DFT results

Sc2RuIn in P4/mmm, geometry optimized at the r²SCAN level | r2SCAN + spin-orbit coupling + Boltzmann transport with a constant mean free path (remark: the same calculation in r2SCAN missed its lab check) | apparent carrier density from the size of the mean Hall coefficient at 295 K 1.23 ×10²² cm⁻³ | Hall mobility at 295 K per nm of mean free path 2.77 cm²/(V s)
zinc-blende InAs in F-43m, Ca on In's site, in the growth that favours it most, with chemical potentials relative to the elements of -2.58 eV for Ca and -0.67 eV for In | r2SCAN+rVV10 with HSE06 band edges (remark: not checked against measurements) | formation energy with Fermi level at valence band top (charge 0) 1.93 eV | formation energy with Fermi level at valence band top (charge -1) 1.98 eV | formation energy with Fermi level in mid gap 1.77 eV
prereaction complex for the insertion RuOF4(g) + SiH2(g) → RuO(SiH2F)F3(g), multiplicity: singlet | PW6B95-D3(BJ)//ωB97X-D3(BJ) (remark: not checked against measurements; spin-contaminated) | enthalpy at 298 K relative to the separated reactants -298.1 kJ/mol
gas-phase dissociation Nb(NtBu)H2 → Nb(NtBu)H + H | ωB97M-V//ωB97X-D3(BJ) (remark: not checked against measurements) | bond dissociation energy at 0 K 3.01 eV
Si, Te substitutional (Te_Si), charge +1, spin 1/2, about Td symmetry, nucleus: Si with 3 Si at 2.34 Å and 1 Te at 2.65 Å, with the most spin, mean of 4 alike | HSE (remark: probably depends on the cell's size; sensitive to the k-mesh; the isotropic part lacks core polarization) | principal ²⁹Si hyperfine value (smallest in size) -0.71 MHz | principal ²⁹Si hyperfine value (middle in size) -0.71 MHz | principal ²⁹Si hyperfine value (largest in size) -29.0 MHz
V2AlC in P63/mmc, interstitial H diffusion | r2SCAN+rVV10 on rescaled r2SCAN geometries (remark: not checked against measurements) | migration barrier for diffusion within the (001) plane (without zero-point energy) 0.42 eV | migration barrier for diffusion within the (001) plane (with zero-point energy from r2SCAN) 0.46 eV
Pt (111), bare, reaction MoCp2H2 → MoH(C5H5)2* + H* (MoCp2H2 = bis(cyclopentadienyl)dihydridomolybdenum), cell footprint 1.07 nm² | r2SCAN+rVV10 (remark: its electronic state is in doubt) | Bader charge of the reacting Pt atom at the transition state -0.19 e | Bader charge of the reacting Mo atom at the transition state 1.38 e | Bader charge of the reacting H atom at the transition state 0.00 e
monoclinic HfO2, interstitial Hf (Hf_i), charge +3, spin 1/2, about C1 symmetry, nucleus: O with 4 Hf at 2.04 to 2.22 Å, 2.04 Å from the atom with the most spin | HSE (remark: the sign means little, as η is near 1) | quadrupole coupling eQVzz/h of ¹⁷O -1.68 MHz | field-gradient asymmetry η 0.91
RuTi in Pm-3m, Co-for-Ti substitution (Co_Ti), chemical potentials bounded by the elemental phases or spontaneous vacancy formation, competing compounds not considered | PBEsol on r2SCAN geometries (remark: not checked against measurements) | solution energy (Ru-rich, Co from bulk Co) 0.74 eV | solution energy (Ti-rich, Co from bulk Co) 2.25 eV
amorphous InGaZnO_x (In/Ga/Zn molar ratio 2/1/2), O atom (bonded to 2 Ga and 1 Zn; 3.61 Å from the defect) at an O vacancy (charge +2; the missing O was bonded to 1 In and 2 Ga; nearest metals Ga at 2.6 Å, In at 2.7 Å, Ga at 2.8 Å, Zn at 3.3 Å and Ga at 3.3 Å) | r²SCAN (remark: such values missed their lab check; a learned potential made the glass) | quadrupole coupling C_Q of ¹⁷O 4.37 MHz | field-gradient asymmetry η 0.41
amorphous Al2O3 with 7.2 OH per nm², reaction InCp → In* + C5H5* (InCp = (cyclopentadienyl)indium), 1.11 nm² cell | ωB97M-V//r2SCAN+rVV10 (remark: r2SCAN+rVV10 missed its lab check on barriers; a higher saddle may lie on the way; one patch of a glass that a learned potential made; other bonds change too; the adsorbed molecule has a nearly broken bond; the slab has a lower form) | activation barrier (from the adsorbed state) 0.93 eV
porous organosilicate glass (SiCOH) with two methyl groups to three Si (modelled as Si27C18O45H54), reaction Si-CH3 + NH3 → Si-NH2 + CH4 of one molecule with one Si-CH3 bond, at one 1.84 Å bond picked for a low transition state, with the attacked Si bonded to 3 O and 1 C, and the leaving C to 3 H and 1 Si at angles of 109°, 112° and 112° to the bond, with the molecule beside it, before it reacts | r2SCAN+rVV10 (remark: the glass is a bond-switching model) | Bader charge of the attacked Si 3.15 e | Bader charge of the leaving C -0.77 e | Bader charge of the molecule's N -1.20 e | Bader charge of the transferred H 0.41 e